DFT results

At the r²SCAN+SOC level, YTiAu6 [Pmm2] shows an average DOS within approximately ±0.2 eV of the Fermi level of 0.480 states/eV per atom.
According to GGA-PBEsol, Bi1 In1 Ta6 [Pm-3] has a formation energy from the elements of 0.15 eV atom⁻¹.
At the HSE level, Pt2 Ta1 Ti5 [P-4m2] shows a volume of 16.0 A^3/atom.
According to r²SCAN, Pb1 Pt1 Ti1 [F-43m] (lattice parameters set to HfPtPb values) has a bulk modulus B of 99 GPa.
At the MACE-MPA-0 (machine-learned potential) level, Au2 Ca2 Ga1 Sn3 [Cm] (at a pressure of 0.5 GPa) shows a volume of 23.7 A^3/atom.
According to r²SCAN, Mo5Ru [P4/mmm] has an average DOS within approximately ±0.2 eV of the Fermi level of 0.975 states/eV per atom.
At the PET-OMat-S (machine-learned potential) level, Ca1 Mg1 Sb1 [I4/mmm] (-3% axial strain in the [001] direction) shows an E(ε) − E(0) of 6.936 meV atom⁻¹ and a σ (uniaxial, tension positive) of -2.808 GPa.
At the PBE0 level, Al1 Cu2 Ga1 O4 [P-3m1] (+1.6% isotropic strain within the (0001) plane) shows a theoretical lowest direct bandgap of 4.127 eV.
At the HSE06+BSE level, LiNbO3-type zinc metagermanate (under biaxial strain of -2.4% in the (11-20) plane, other dimensions fixed) shows an optical reflectivity at a wavelength of 589 nm of 11.51 % and an index of refraction at 589 nm of 2.027.
At the r²SCAN level, Cu5 Pd2 Pt7 W2 [I-42m] shows a density of 16.51 g/cm3, a mean NN distance of 2.686 Å, a lattice parameter along the a axis of 5.433 Å, a unit cell dimension c of 15.43 Å and a ⟨dNN⟩ (Pd site, 12-fold coordination) of 2.717 Å.
At the r²SCAN level, Ga3 Rh4 Sc1 [Pmmm] shows a formation energy from the elements of -0.86 eV atom⁻¹.
At the HSE06+D3(BJ) level, C7H11NO5 [P-1] (-2% axial strain in the [010] direction) shows a theoretical lowest direct bandgap of 3.966 eV and a σ (uniaxial, tension positive) of -0.287 GPa.